DFT results

otherwise clean Si(001)-2×1, with its top three layers of Ge, reaction H* + H* → H2(g) (recombinative desorption) at the two atoms of one dimer (Ge-H and Ge-H), 2.36 nm² surface cell
functional: HSE06-D3(BJ)//r2SCAN+rVV10
remark: r2SCAN+rVV10 missed its lab check on barriers; a higher saddle may lie on the way; other bonds change too; the surface rearranged as it relaxed
activation barrier: 1.97 eV
reverse barrier (from the adsorbed products): 0.91 eV

amorphous Si2N2O with 1.7 NH2, 3.4 OH and 3.4 NH per nm², reaction O-H* + RuO4 → O-RuO3(OH)*, 1.18 nm² cell, gas at 10 Pa
functional: transition-state theory on rev-vdW-DF2//r2SCAN+rVV10
remark: this method missed its lab check on sticking probabilities; an electron probably moves on adsorption; its edge-sharing tetrahedra may be unusually reactive; one patch of a glass that a learned potential made; the slab has a lower form
Arrhenius activation energy of the reaction from the adsorbed state (250 °C): 0.90 eV
log10 of the rate constant of the reaction from the adsorbed state in s⁻¹ (250 °C): 3.1
log10 of the forward rate per site in s⁻¹, ignoring the reverse reaction (250 °C): -5.0